DFT results

Q: What does HSE06 ΔSCF on r2SCAN+rVV10 geometries give for a surface Hf atom (bonded to 5 O and N, and to F of the adsorbate; 1.3 Å below the adsorbate-free surface's top heavy atom) beside intact adsorbed SiF4 on aminated monoclinic HfO2(001), with 3.8 bridging NH2 and 3.8 bridging OH per nm² (coverage 0.95 per nm²) (remark: its lab check passed, but had no case like this; the surface is metastable, as it has a lower form; less sure for a transition metal in a compound)?
A: The Hf 4f7/2 relative binding energy (substrate line set to zero) is 0.23 eV.